Task: estimate the r²SCAN+rVV10 result for C10H8O6Pb [C2/c].
Answer: C 2p PDOS per atom integrated over occupied states 2.6, DOS-weighted average of E − E_VBM over occupied C 2p states -4.64 eV, O 2p PDOS per atom integrated over occupied states 4.7 and DOS-weighted average of E − E_VBM over occupied O 2p states -3.18 eV

Q: What does r2SCAN give for HfPt9Zn2 [P4/mmm]?
A: The Hf 5d PDOS per atom integrated over occupied states is 3.0, the band center ε_5d − E_F of occupied Hf states is -3.79 eV, the Pt 5d PDOS per atom integrated over occupied states is 9.0, the band center ε_5d − E_F of occupied Pt states is -3.41 eV, the Zn 3d PDOS per atom integrated over occupied states is 10 and the band center ε_3d − E_F of occupied Zn states is -7.02 eV.

Task: estimate the r²SCAN+rVV10 result for K3CePr2Se6 [C2/m].
Answer: Se 4p PDOS per atom integrated over occupied states 4.9 and DOS-weighted average of E − E_VBM over occupied Se 4p states -2.67 eV

Task: estimate the r2SCAN result for Ti6Pt5Ga [C2/m].
Answer: Ga 4p PDOS per atom integrated over occupied states 2.7 and band center ε_4p − E_F of occupied Ga states -3.27 eV